Computed values

Crystal & Case & Functional & d(H–N) at the TS (bond formed) [Å] & d(Ta–O) at the TS (bond formed) [Å] & TS bond length of the O–H bond that is cleaved [Å] & TS bond length of the Ta–N bond that is cleaved [Å] & Minimum possible magnitude of the imaginary frequency at the saddle point [cm-1] \\
\hline
hydroxylated monoclinic ZrO2(-111), with 2.3 terminal OH, 2.3 bridging OH and 2.3 H2O per nm² & reaction O-H* + Ta(NMe2)5 → O-Ta(NMe2)4* + HNMe2 (first ligand exchange), 1.33 nm² cell & r²SCAN+rVV10 & 1.53 & 2.27 & 1.07 & 2.19 & 83 \\